According to r²SCAN with independent particles and HSE06's gap, at long wavelengths, C₂CaN₂Pt (space group No. 12) (gap: HSE06, wavelength: 589, thickness: 500) has an independent-particle refractive index in the long-wavelength limit of 2.44 and an IPA birefringence Δn(0) in the static limit of 0.609.
According to r²SCAN with independent particles and HSE06's gap, at long wavelengths, Cu₆S₈TaV (space group No. 216) (gap: HSE06, wavelength: 589, thickness: 500) has an independent-particle refractive index in the long-wavelength limit of 2.56 and an IPA birefringence Δn(0) in the static limit of 0.000.
According to r²SCAN+rVV10 with independent particles and HSE06's gap, at long wavelengths, K₂S₁₁Si₅ (space group No. 1) (gap: HSE06, wavelength: 589, thickness: 500) has an independent-particle refractive index in the long-wavelength limit of 2.20 and an IPA birefringence Δn(0) in the static limit of 0.038.
According to r²SCAN+rVV10 with independent particles and G0W0's gap, at long wavelengths, rhombohedral Cl₃CsGe (space group No. 160) (gap: G0W0, wavelength: 589, thickness: 500) has an independent-particle refractive index in the long-wavelength limit of 1.91 and an IPA birefringence Δn(0) in the static limit of 0.033.